DFT results

compound  space group  case  functional  remark  result
Cs2PuBr6  P-3m1  -  HISS  doubtful  mean electron mass 3.15 electron masses
K2CsSbO4  No. 82  -  DFT-PBEsol  -  calculated smallest direct gap 2.769 eV
K3RbSr4Bi4  I4mm  -  PBEsol+D3(BJ)  -  mean electron mass 0.15 electron masses
In6AlAs7  R3m  on the lattice of In6AlP7  DFT (r2SCAN)  -  mean distance to the nearest neighbour 2.515 Å; mean distance from the As site to its 4 nearest neighbours 2.532 Å
Bi2Sb2SeTe5  C2/m  -  HSEsol  doubtful: it includes the strain energy of another functional's geometry  energy of mixing from Sb4SeTe5 and Bi4SeTe5 in the C2/m structure 5.933 meV/atom
LaSc3O6  R3  -  DFT (r2SCAN)  -  lowest optical phonon at the zone centre (negative if imaginary) 113.9 cm⁻¹; mean electronic relative permittivity 4.483; long-wavelength refractive index (mean over directions) 2.117; birefringence (extraordinary less ordinary index) -0.078
MgIrZn2  P4/mmm  -  hybrid DFT (HSE06)  -  energy of formation -0.26 eV per atom
hafnium(IV) nitride  No. 12  -  AM05  doubtful: it includes the strain energy of another functional's geometry  energy relative to the I-43d structure -13.12 meV/atom
TaReS3Te  No. 156  -  r²SCAN+rVV10  -  density of states within about 0.2 eV of the Fermi level 0.712 states/eV per atom
Ni2PtB3  No. 12  -  PET-OMat-S (machine-learned potential)  -  bulk modulus 185 GPa
SrNiCuSi  No. 160  -  PET-OMat-S (machine-learned potential)  -  bulk modulus 70 GPa
Ta6AgSn  No. 200  -  DFT-PBEsol  -  energy of formation 0.10 eV per atom